RPBE on rescaled rev-vdW-DF2 geometries predicts that diffusion of subsurface N toward the Mo(111) surface (nitrogen at 1.9 atoms/nm², resurfacing from the most favorable site at most 2.15 Å deep to the most favorable surface site) has an overall barrier (without zero-point energy) of 1.32 eV.
BEEF-vdW on rescaled rev-vdW-DF2 geometries gives N migration toward the interior of NiSi at its Ni/Si-terminated (111) facet (axes b < a < c, the most weakly bound atom of an adsorbed layer of 5.2 N atoms/nm² (4 per cell), with the others left on the surface, from its most stable site up to 2.15 Å deep to that 2.15 to 4.3 Å deep) (remark: not checked against measurements; the layer reconstructs the surface, and other reconstructions may be lower) an overall barrier (without zero-point energy) of 1.48 eV.
rev-vdW-DF2//r2SCAN+rVV10 gives the etch step *CuBr + *Br → CuBr2(g) (the Cu is an adatom, and takes Br from the terrace) on Cu(111) with 1.1 Br per nm² on its terrace (0.88 nm² cell) (remark: not checked against measurements; a higher saddle may lie on the way; its electronic state is in doubt; the open-shell product is less sure) an overall barrier (largest rise from any state to a later one, desorption included) of 2.96 eV.
rev-vdW-DF2 predicts that outward H diffusion at stepped Ir(211) (H adlayer at 9.6 at./nm² (7 at./cell), only the most weakly held atom starting below the surface, from its energetically preferred site within a depth of 2.15 Å to its preferred surface site) (remark: not checked against measurements) has an overall barrier (without zero-point energy) of 0.04 eV, a zero-point correction to the barrier of 0.03 eV and a rate prefactor (300 °C) of 8.9e+12 s⁻¹.